Simulation summary

| Formula | Symmetry | Case | Method | Surface energy [J m⁻²] |
|---|---|---|---|---|
| (10$\bar{3}$) monoclinic ZnCd$_6$Sb$_2$Te$_4$ surface | No. 14 | - | r²SCAN+rVV10 | 0.55 |
| (2$\bar{1}$$\bar{1}$6) rhombohedral In$_2$Ni$_6$O$_9$ surface | No. 148 | - | r²SCAN+U | 1.02 |
| (110) B2 CsI surface | - | - | r²SCAN+rVV10 | 0.21 |
| (0001) rhombohedral Ga$_3$Zn$_3$V surface | No. 166 | - | r²SCAN | 1.02 |
| CuMoO4-III | P-1 | (110) surface | r²SCAN | 0.56 |
| (20$\bar{2}$1) hexagonal TaYN$_2$ surface | No. 194 | - | r²SCAN | 2.19 |
| (11$\bar{2}$4) trigonal AlBiTeO$_6$ surface | No. 163 | - | r²SCAN | 1.00 |
| (10$\bar{1}$4) trigonal Ge$_3$Te$_5$ surface | No. 164 | - | r²SCAN | 0.11 |
| (111) cubic SrN$_2$O$_6$ surface | No. 205 | - | r²SCAN+rVV10 | 0.37 |
| (010) monoclinic CaSc$_7$V$_7$O$_{32}$S surface | No. 8 | - | r²SCAN | 0.60 |
| BiInO4 | P2/c | (111) surface | r²SCAN | 0.97 |
| (001) monoclinic Be$_3$ZnCd$_4$S$_8$ surface | No. 7 | - | r²SCAN+rVV10 | 0.61 |
| (001) monoclinic WK$_2$O$_4$ surface | No. 12 | - | r²SCAN | 0.26 |
| (110) orthorhombic TaScC surface | No. 74 | - | r²SCAN | 1.88 |
| Li9Ir8Al19 | P-31m | (11-21) surface | r²SCAN | 1.32 |
| (010) orthorhombic PdF$_4$ surface | No. 43 | - | r²SCAN+rVV10 | 0.51 |